Ca4Sb2Te in Fd-3m; r2SCAN+rVV10; depth of the self-trapped hole's level: 0.55 eV; hole self-trapping energy: 0.18 eV
fergusonite yttrium tantalate in C2/c; r²SCAN; depth of the self-trapped hole's level: 1.55 eV; hole self-trapping energy: 0.461 eV
NH4PbBr3 in Pnma; r2SCAN+rVV10; depth of the self-trapped hole's level: 1.04 eV; hole self-trapping energy: 0.371 eV
Ba2Cd(BO3)2 in C2/m; r²SCAN; depth of the self-trapped hole's level: 1.84 eV; hole self-trapping energy: 0.644 eV
Rb2SiS3 in C2/m; r²SCAN; depth of the self-trapped hole's level: 1.38 eV; hole self-trapping energy: 0.46 eV
Li4WO5 in I4; r²SCAN; depth of the self-trapped hole's level: 2.65 eV; hole self-trapping energy: 1.04 eV; depth of the level of a hole self-trapped on O: 2.65 eV
GeC6As2H18Cl4 in P21/c; r2SCAN+rVV10; depth of the self-trapped hole's level: 3.06 eV; hole self-trapping energy: 0.731 eV
strontium orthoborate in R-3c; r²SCAN; depth of the self-trapped hole's level: 2.13 eV; hole self-trapping energy: 0.75 eV
Ba2ZnO3 in C2/c; r2SCAN+rVV10; depth of the self-trapped hole's level: 0.82 eV; hole self-trapping energy: 0.37 eV
Na5Hf2F13 in C2/m; r²SCAN; depth of the self-trapped hole's level: 5.02 eV; hole self-trapping energy: 1.99 eV
CaAl2H8 in P21/c; r²SCAN; depth of the self-trapped hole's level: 2.81 eV; hole self-trapping energy: 0.638 eV
bismuth selenite in P21/c; r²SCAN; depth of the self-trapped hole's level: 1.85 eV; hole self-trapping energy: 0.66 eV